Simulation summary

Formula	System	Theory	Remark	E_removal (easiest site found, any ligands from the surface) [eV]
TiN (100) surface, bare before adsorption, with 1.4 × 10¹⁴ O atoms/cm² adsorbed	removal of one surface atom as NO(g), 0.71 nm² cell	rev-vdW-DF2//r²SCAN+rVV10	not checked against measurements; a rebuilt layer, which a real surface needn't reach; an upper bound	6.92